β-Ga2O3 [C2/m], N on O's site next to a vacancy of O, on the O site with 3 Ga neighbours at a mean 1.91 Å and the O site with 4 Ga neighbours at a mean 2.01 Å, net spin 0 μB at charge +1 and 1 μB at charge 0, in a metastable form at charge +1
functional: HISS
remark: one charge is never the lowest (negative U); one vibration describes it poorly; the host also self-traps holes; such values missed their lab check
emission bandwidth at 0 K for hole capture by a center of charge 0: 0.51 eV